Simulation summary

1. Lu2GaScO6 (space group P-6m2), on the lattice of Lu2GaAlO6: DFT (LDA) mean nearest-neighbour (NN) spacing 1.967 angstrom, mean bond length between the Sc site and its 5 nearest neighbours 1.966 angstrom